Calculated properties

| Compound | Space group | System | Functional | Result |
|---|---|---|---|---|
| Mn3Co3Ga2N2 | Pmmm | - | MACE-MPA-0 (machine-learned potential) | mean atomic volume 10.9 A^3/atom |
| GaScO3 | R-3 | at the lattice parameters of GaAlO3 | SevenNet-0 (machine-learned potential) | lowest Γ-point phonon frequency excluding acoustic modes (imaginary reported as negative) 200.3 cm^-1 |
| ordered Zr0.5Ti0.5Se2 | P-3m1 | - | LDA | B0 46 GPa |
| ordered Hg0.5Zn0.5Te | P3m1 | +1.5% (0001) biaxial strain | PBEsol | mean atomic volume 31.9 A^3/atom |